DFT results

Crystal  Space group  Theory  Compression modulus [GPa]
CsKI2O6  Pm  SOGGA  26
orthorhombic Hf3 Ni2 Si4 Ti1  No. 38  MACE-MPA-0 (machine-learned potential)  157
orthorhombic Co1 Mn1 Ni3 Pt4  No. 44  SevenNet-0 (machine-learned potential)  205
orthorhombic Hf1 In2  No. 65  PBEsol  96
trigonal Cl6 Mn1 Tl1 V1  No. 149  PBEsol  22
tetragonal Ba2 Ga1 Sr1  No. 123  PET-OMAD-S (machine-learned potential)  14
CaAgGe2  Pnma  PBEsol  60
tetragonal Ge3 Ni1 Ti4  No. 140  PBEsol  152